[r2SCAN ΔSCF on r2SCAN+rVV10 geometries] Ru(0001), with a full layer of H in fcc hollows, Br atom (bonded to Ru of the surface) of reacted Br2 (split into 2 × Br (on Ru)), coverage 0.99 per nm² (remark: other products may be lower): core-level Br 3d5/2 binding energy (from the Fermi level, calibrated to one measured line) = 67.01 eV
[r2SCAN ΔSCF on r2SCAN+rVV10 geometries] α-cristobalite SiO2(101) with 4.9 single silanols per nm², Br atom (bonded to Hf; accepting an H bond from O; one of 4 alike) of intact adsorbed HfBr4, coverage 0.61 per nm² (remark: its lab check passed, but had no case like this): core-level Br 3d5/2 binding energy (from the vacuum level of the adsorbate-free surface, calibrated to one measured line) = 74.51 eV
[PBEsol ΔSCF on r2SCAN+rVV10 geometries] β-Si3N4(0001) surface with 6.0 NH2 and 6.0 NH groups per nm², Br atom (bonded to Br, and to N of the surface; accepting an H bond from N) of intact adsorbed Br2, at a coverage of 0.67/nm² (remark: its lab check passed, but had no case like this; less sure, as electrons probably drifted into a level that the hole pulls down): core-level Br 3d5/2 binding energy (from the vacuum level of the adsorbate-free surface, calibrated to one measured line) = 73.76 eV
[PBEsol ΔSCF on r2SCAN+rVV10 geometries] bare Cu(111), Br atom (bonded to Zr, and to 2 Cu of the surface; one of 2 alike) of intact adsorbed ZrBr4, coverage 1.14 per nm² (remark: its lab check passed, but had no case like this): core-level Br 3d5/2 binding energy (from the Fermi level, calibrated to one measured line) = 69.03 eV
[r2SCAN ΔSCF on r2SCAN+rVV10 geometries] bare alpha-Al2O3 (0001), Br atom (bonded to Al of the surface) of reacted HBr (split into Br (on Al) and H (on O)), at a coverage of 0.73/nm² (remark: its lab check passed, but had no case like this; other products may be lower): core-level Br 3d5/2 binding energy (from the vacuum level of the adsorbate-free surface, calibrated to one measured line) = 73.92 eV